Within DFT (PBEsol), a neutral Pt vacancy (site 2 of 4) in Pt9In2Bi (P4/mmm) (24-atom cell, from the pure elements) is found to have a ΔEf of 0.97 eV.
Within HSE03, Ni8PtPd2CoB4 (Cm) is found to have a DOS near EF (about ±0.4 eV) of 0.441 states/eV per atom, a spin polarization around the Fermi energy of -20.73 % and a largest on-site spin moment of 2.357 Bohr magnetons.